DFT results

With DFT (PBEsol), we obtain for RbSnInBr₅Cl (No. 1) a density of 3.729 g/cm³, a mean distance to the nearest neighbour of 2.733 Å, a lattice constant a of 7.248 Å, a lattice constant b of 7.272 Å, a lattice constant c of 7.306 Å and a mean distance from Cl to its 2 nearest neighbours of 2.697 Å.